Calculated properties

Q: What does ωB97M-V//ωB97X-D3(BJ) give for the dissociation of an isolated Si(SiCl3)Cl2 molecule into Si(SiCl3)Cl and Cl⁻ upon capture of a free electron (remark: not checked against measurements)?
A: The thermodynamic threshold energy at 0 K is -0.24 eV.

Q: What does r2SCAN meta-GGA give for cleavage through a sheet of Sc on Cu sites in the (111) plane of Cu (space group Fm-3m) (4.52 Sc per nm² or 1 per 4 primitive cells of the plane, neutral cell, cut between atomic planes 2.06 Å apart)?
A: The decohesion stress at 2.2 Å opening without atomic relaxation is 3.74 GPa.

Q: What does r2SCAN meta-GGA give for W interstitial at the 90° Shockley partial dislocation in Si (silicon) (space group Fd-3m, cubic) (Burgers vector 1/6⟨112⟩, line along ⟨110⟩, glide plane (111), core structure: glide set, with the double-period reconstruction, one defect per 15.4 Å of line) (remark: this method missed its lab check)?
A: The defect–dislocation interaction energy at defect charge q = 0, with attraction counted as positive is 0.48 eV and the defect–dislocation interaction energy at defect charge q = +1, with attraction counted as positive is 0.47 eV.

Task: estimate the r²SCAN ΔSCF on r²SCAN+rVV10 geometries result for a surface Mo atom (bonded to O and 10 Mo, and to 2 O of the adsorbate; 1.1 Å below the adsorbate-free surface's top heavy atom; Mo-O 2.23 Å, Mo-Mo 2.60 to 3.22 Å, Mo-adsorbate O 2.13 to 2.23 Å) beside reacted hexafluoroacetylacetone (enol) (split into C5HF6O2 (on Mo) and H (on O)) on Mo(110)-(2×1)-O (θ = 1/2, 3-fold hollow sites) (coverage 0.89 per nm²) (remark: its lab check passed, but had no case like this; other products may be lower).
Answer: binding energy E_b of the molybdenum 3d5/2 level with respect to the Fermi energy after calibration to one experimental line 228.29 eV, XPS chemical shift of Mo 3d5/2 from the substrate component 0.39 eV, Mo 3d5/2 core-level shift excluding final-state screening, relative to the same line of the substrate 0.56 eV and final-state contribution to the Mo 3d5/2 core-level shift relative to the substrate peak -0.17 eV

Q: What does rev-vdW-DF2//r²SCAN+rVV10 give for the reaction [C2H5S]* + Ru(tmm)(CO)3 → [C2H5S]Ru(tmm)(CO)2* + CO (Ru(tmm)(CO)3 = tricarbonyl(trimethylenemethane)ruthenium) at a full inhibitor layer of ethanethiol (bound by EtSH → C2H5S* + ½ H2; 5.0 per nm²), less one molecule per cell, on bare TiN(100) (1.78 nm² cell) (remark: not checked against measurements)?
A: The final-state energy with products adsorbed, relative to reactants at infinite separation is 0.62 eV.

Task: estimate the optB88-vdW//rev-vdW-DF2 result for Mo–O bond cleavage in adsorbed MoO, leaving Mo* and O*, on tetragonal MoSi2(112) with Si termination (remark: the same calculation in rev-vdW-DF2 missed its lab check; the saddle has no imaginary mode on a rigid slab; a much lower path may exist).
Answer: E_TS − E_IS, with the adsorbed reactant as initial state 1.10 eV

Task: estimate the r2SCAN meta-GGA result for carbon replacing oxygen in alpha-quartz silica (space group P3_221, trigonal) (charge 0, C1 symmetry, atom: the defect's C, with 2 Si as neighbours).
Answer: single-atom spring constant k_max along the stiffest direction with all other atoms clamped 44.1 eV/Å², on-site force constant along the intermediate principal axis (all other atoms fixed) 9.11 eV/Å² and on-site IFC (softest axis, other atoms fixed) 4.49 eV/Å²

Q: What does scalar-relativistic LDA give for an isolated system of two neutral titanium atoms (lowest electronic state found, head-on collision, by centre-of-mass energy) (remark: not checked against measurements)?
A: The distance of closest approach at 1 eV is 1.431 Å, the distance of closest approach at 3 eV is 1.386 Å, the distance of closest approach at 10 eV is 1.281 Å, the distance of closest approach at 30 eV is 1.123 Å, the distance of closest approach at 100 eV is 0.900 Å and the distance of closest approach at 300 eV is 0.692 Å.

Q: What does r²SCAN+rVV10 give for polar orthorhombic (Pca21) ZrO2 with Mg on 9.38% of the cation sites and compensating vacancies on 4.69% of the O sites (stress-free, one quasi-random Zr29Mg3O61 cell) (remark: a more distorted form of the stress-free polar phase is lower)?
A: The volumetric mass density is 5.700 g/cm3 and the effective infrared-active mode frequency is 274 cm⁻¹.

Q: What does PBEsol (partly with r²SCAN force constants) + T-matrix and Boltzmann transport give for silicon replacing beryllium in bromellite (beryllium oxide) (charge +2, no free-carrier scattering, averaged over directions) (remark: the same calculation in r2SCAN missed its lab check on dopants that give free carriers; the defect's scattering is probably a little low; the force constants are rough)?
A: The phonon thermal conductivity at 300 K and a defect density of 1 × 10¹⁷ cm⁻³ is 371 W/(m·K), the phonon heat conductivity for 1 × 10¹⁸ defects per cubic centimetre at 300 K is 367 W/(m·K), the κ_L at 300 K with 1 × 10¹⁹ defects/cm³ is 335 W/(m·K), the lattice thermal conductivity at 300 K for a defect concentration of 1 × 10²⁰ cm⁻³ is 205 W/(m·K) and the lattice thermal conductivity at 300 K for a defect concentration of 1 × 10²¹ cm⁻³ is 82.4 W/(m·K).

Task: estimate the RPBE on rescaled rev-vdW-DF2 geometries result for I in place of one Ir atom in the top plane of the stepped Ir(211) surface (I relaxes off the site) (remark: the same calculation in rev-vdW-DF2 missed its lab check on pure metals; metastable, as the impurity lies lower away from the site).
Answer: E_sub (I from HI(g) − ½H2(g), Ir to Ir(s)) -1.13 eV and segregation energy relative to the equivalent site 4.6 Å below the surface (negative if this site is favored) -6.20 eV

Q: What does harmonic transition-state theory on optB88-vdW//rev-vdW-DF2 give for WF6* + BH2* → WF5* + BH2F* on W(110) (remark: the same calculation in rev-vdW-DF2 missed its lab check on barriers; an adsorbed state has a lower form, perhaps behind a barrier; the path may rise further; only an estimate, as no saddle converged; further bonds break past the saddle)?
A: The log10(k_f/s⁻¹) at 200 °C, per site at unit coverages is 7.8, the log10(k_f/s⁻¹) at 300 °C, per site at unit coverages is 8.5 and the log10(k_f/s⁻¹) at 400 °C, per site at unit coverages is 9.0.

Q: What does r2SCAN meta-GGA give for Al substituting for Sc at the Σ11 (113)[1-10] symmetric tilt grain boundary in L12 Al3Sc (1.81 solute atoms per nm²)?
A: The smallest distance between two Al atoms is 2.73 Å, the minimum Al-Sc distance is 2.80 Å, the Bader charge on the aluminum solute is -0.08 e and the Δδ_n (normal expansion, relative to clean GB) is -0.10 Å.

Task: estimate the r²SCAN on r²SCAN+rVV10 geometries result for intact adsorbed MoCl5 on pristine RuAl (110) facet (coverage 1.00 per nm²) (remark: at best metastable, as a reacted form is lower).
Answer: adsorbate-modified work function 5.87 eV

Q: What does r²SCAN on HSE06 geometries give for a pair made of aluminum replacing zirconium and a vacant oxygen site in ordered Hf0.5Zr0.5O2 (space group Pc, monoclinic) (polar orthorhombic phase, Hf and Zr in alternate (001) planes, charge +2, spin 1/2, on the O site with 2 Hf and 2 Zr at a mean 2.19 Å, about C1 symmetry, nucleus: Zr with 7 O at 2.04 to 2.51 Å, 2.51 Å from the atom with the most spin) (remark: the isotropic part is numerically unsure by about 3 MHz; the isotropic part lacks core polarization; in a test radical the isotropic part was over 25% off the all-electron value)?
A: The isotropic component of the ⁹¹Zr hyperfine tensor is 4.64 MHz.

Q: What does r2SCAN meta-GGA give for LuPt2Si2 (space group I4/mmm, tetragonal) (remark: not checked against measurements; the lattice has imaginary phonons at 295 K in one or more functionals)?
A: The areal ballistic conductance for transport normal to the (001) plane is 0.722 ×10¹⁵ S/m², the areal ballistic conductance for transport normal to the (100) plane is 0.619 ×10¹⁵ S/m², the areal ballistic conductance for transport normal to the (110) plane is 0.606 ×10¹⁵ S/m², the areal ballistic conductance for transport normal to the (101) plane is 0.650 ×10¹⁵ S/m², the areal ballistic conductance for transport normal to the (111) plane is 0.625 ×10¹⁵ S/m² and the direction-averaged specific Sharvin conductance is 0.667 ×10¹⁵ S/m².

Task: estimate the HISS result for rhenium replacing hafnium in monoclinic hafnium oxide (space group P2_1/c, monoclinic) (net spin 2 μB at charge +1 and 3 μB at charge 0) (remark: a lower electronic state was found; such barriers missed their lab check, and real ones can be far lower).
Answer: classical electron trapping barrier from configuration-coordinate potential energy curves, defect charge +1 before capture 0.42 eV and nonradiative electron capture barrier in the Marcus approximation, charge state +1 before capture 0.36 eV

Task: estimate the harmonic transition-state theory on rev-vdW-DF2 result for the reaction of adsorbed NH3 with adsorbed I to produce adsorbed NH2 and HI on the Mo/N-terminated (001) surface of β-Mo2N (remark: this method missed its lab check on barriers).
Answer: log10 of the site-normalized backward rate constant in s⁻¹ at unit coverages, 300 °C 10.3

Task: estimate the DFT-LDA result for layered hexagonal (held flat) AlN with Si on 12.5% of the cation sites and compensating vacancies on 4.17% of the cation sites (stress-free, one quasi-random Al40Si6N48 cell) (remark: the same calculation in HSE06 missed its lab check).
Answer: calculated E_gap (counting any defect levels) 3.32 eV

Task: estimate the B2GP-PLYP-D3(BJ)//ωB97X-D3(BJ) result for the gas-phase dissociative electron attachment e⁻ + MoCp(allyl)(CO) → MoCp(CO)⁻ + allyl (remark: not checked against measurements; a ground state's spin is unsure).
Answer: thermodynamic threshold energy at 0 K 2.98 eV

Q: What does HSE06 on r²SCAN geometries give for an In atom (neighbours O at 2.13, 2.18, 2.18, 2.23, 2.25 and 2.31 Å; nearest metal Zn at 3.17 Å; 3.55 Å from the defect) at interstitial H (charge 0; as H on metal; nearest metals Zn at 1.8 Å, In at 2.4 Å, Zn at 2.6 Å, In at 2.7 Å and Zn at 2.8 Å) in a-InGaZnO4 (low density, 5.24 g/cc) (remark: a learned potential made the glass; the structure isn't a minimum in HSE06; this form is never the stable one in HSE06)?
A: The spin-up minus spin-down s-electron count in the atomic PAW sphere is -0.001 electrons, the atomic p spin population (PAW sphere) is -0.001 electrons and the spin-up minus spin-down d occupation in the atom's PAW sphere is 0.000 electrons.

Q: What does r2SCAN meta-GGA give for an O atom (bonded to 1 In and 2 Ga; 2.14 Å from the defect) at an O vacancy holding two H (charge +2; as one H on metal and a hydroxyl; the missing O was bonded to 2 Ga and 1 Zn; nearest metals Ga at 1.9 Å, Ga at 2.0 Å, Zn at 2.9 Å, Ga at 3.3 Å and Ga at 3.3 Å) in a-InGaZnO (In:Ga:Zn = 1:3:2) (remark: such values missed their lab check; a learned potential made the glass)?
A: The oxygen-17 quadrupolar coupling C_Q is 4.73 MHz and the EFG tensor asymmetry is 0.27.

Q: What does TASK on r²SCAN geometries give for ZnO (P63mc) with Ga on 6.25% of the Zn sites (2.6×10²¹ cm⁻³) (periodic array of neutral dopants, at the undoped r2SCAN lattice, no spin-orbit coupling) (remark: the same calculation in HSE06 missed its lab check)?
A: The E_F − E_VBM is 3.519 eV, the absorption-edge blueshift is 1.688 eV, the optical m* for n-type carriers is 0.556 m_e and the unscreened Drude plasma energy is 2.56 eV.

Q: What does HSE06 on r²SCAN geometries give for a Zn atom (neighbours O at 2.00, 2.01, 2.08, 2.21 and 2.35 Å; H at 1.81 Å; nearest metal Zn at 3.01 Å; 1.81 Å from the defect) at interstitial H (charge 0; as H on metal; nearest metals Zn at 1.8 Å, Zn at 1.8 Å, Zn at 1.9 Å, Zn at 2.8 Å and In at 3.2 Å) in amorphous In-Zn-O with In:Zn = 1:2 (remark: a learned potential made the glass; the isotropic part lacks core polarization; this form is never the stable one in HSE06)?
A: The A_iso(⁶⁷Zn) is -21.8 MHz, the smallest-magnitude principal value of the ⁶⁷Zn hyperfine tensor is -9.9 MHz, the principal ⁶⁷Zn hyperfine coupling constant of intermediate magnitude is -23.3 MHz and the principal value of A(⁶⁷Zn) with the largest magnitude is -32.1 MHz.

Q: What does harmonic transition-state theory on rev-vdW-DF2 give for the Cl-elimination step SiCl3N(C(CH3)(NCH3))(CH3)(ad) → SiCl2N(C(CH3)(NCH3))(CH3)(ad) + Cl(ad) on the Ru/Si termination of CsCl-structure RuSi(110) (remark: this method missed its lab check on barriers)?
A: The log10 of the site-normalized backward rate constant in s⁻¹ at unit coverages, 300 °C is -5.2 and the common logarithm of the reaction probability per molecule striking the surface from the gas at 300 °C is -7.7.

Q: What does HSE06 hybrid DFT give for CaPtGa (space group Pnma) (r2SCAN structure, axes b < a < c)?
A: The areal ballistic conductance for transport normal to the (001) plane is 0.380 ×10¹⁵ S/m², the areal ballistic conductance for transport normal to the (100) plane is 0.501 ×10¹⁵ S/m², the areal ballistic conductance for transport normal to the (010) plane is 0.620 ×10¹⁵ S/m², the areal ballistic conductance for transport normal to the (110) plane is 0.620 ×10¹⁵ S/m², the areal ballistic conductance for transport normal to the (101) plane is 0.466 ×10¹⁵ S/m² and the areal ballistic conductance for transport normal to the (011) plane is 0.565 ×10¹⁵ S/m².

Task: estimate the HSE06 on r²SCAN+rVV10 geometries result for a vacuum-separated ZrO2 (100) slab containing 8 cation planes and constructed from the tetragonal structure (space group P42/nmc) (indexed on a 3.6 × 3.6 × 5.2 Å cell, at -3% biaxial strain, bare) (remark: not checked against measurements; the film left that phase as it relaxed, and what it became depends on the search; the k-mesh can miss a band edge).
Answer: IP (average of both sides) 7.11 eV, EA (average of both surfaces) 2.41 eV and calculated E_gap (counting any surface states) 4.70 eV

Q: What does ωB97M-V//PBE0-D3(BJ) give for the gas-phase reaction ZrI3 → ZrI2 + I (remark: not checked against measurements; a ground state's spin is unsure)?
A: The reaction enthalpy for bond cleavage at 298 K is 344.5 kJ/mol, the Δ_rG (298 K, 1 bar) is 304 kJ/mol, the Δ_rG (500 K, 1 bar) is 275 kJ/mol and the Δ_rG (700 K, 1 bar) is 245 kJ/mol.

Q: What does rev-vdW-DF2 on r²SCAN+rVV10 geometries give for the reaction Si-O + HBr → Si-Br + H-O of one molecule with one Si-O bond in Si27C18O45H54 supercell representing low-k OSG (SiCOH) with 2 terminal methyls per 3 Si (at one 1.61 Å bond picked as typical, with the attacked Si bonded to 4 O, and the leaving O to 2 Si at an angle of 145° to the bond) (remark: barely checked against measurements; the glass is a bond-switching model; probably about 0.2 eV too low, to judge by coupled cluster on molecules)?
A: The ΔE‡ (relative to the separated gas molecule and glass) is 1.18 eV and the transition-state energy above the molecule's lowest state beside the bond is 1.57 eV.

Task: estimate the r²SCAN molecular dynamics result for a primary knock-on aluminum atom in Al2O3 (alumina) (corundum structure, bonded to 6 O, 190-atom cell at 0 K, kicked about 3° off [11-20], 29° from pointing at a bonded neighbour, on a line that passes 0.2 Å from the Al atom 4.8 Å ahead, one trajectory after a recoil of 42.8 eV).
Answer: distance of the primary knock-on atom (PKA) from its initial position at 3.22 fs 0.55 Å, distance of the primary knock-on atom (PKA) from its initial position at 5.19 fs 0.86 Å, distance of the primary knock-on atom (PKA) from its initial position at 7.32 fs 1.14 Å, distance of the primary knock-on atom (PKA) from its initial position at 10.71 fs 1.50 Å, distance of the primary knock-on atom (PKA) from its initial position at 16.81 fs 2.06 Å and distance of the primary knock-on atom (PKA) from its initial position at 24.56 fs 2.36 Å

Task: estimate the a mean-field microkinetic model on rev-vdW-DF2 (worse than guessing on published processes) result for thermal ALD of CoSi2 on Si-terminated CoSi2(111) from CoCl2, then Si2H6 (doses: 10 Pa for 2 s then 100 Pa for 10 s, with 5 s purges) (remark: this model missed its lab check; growth from the precursor alone may be false; some by-products' volatility is assumed; saturation is unsure, as dense layers rebuild the surface; self-limited growth; the amount may depend on the film's assumed reach; growth may be false, as a reactant would probably just condense).
Answer: net Co GPC at 200 °C 20 atoms/nm² and net Si GPC at 200 °C 41 atoms/nm²

Q: What does ωB97X-D3(BJ) give for gaseous P(CF3)3⁺ (doublet, cation of: tris(trifluoromethyl)phosphine)?
A: The Hirshfeld partial charge on phosphorus is 0.43 e, the Hirshfeld charge on each trifluoromethyl ligand is 0.19 e, the Hirshfeld atomic spin population of phosphorus is 0.76 and the Hirshfeld spin population on each trifluoromethyl ligand is 0.08.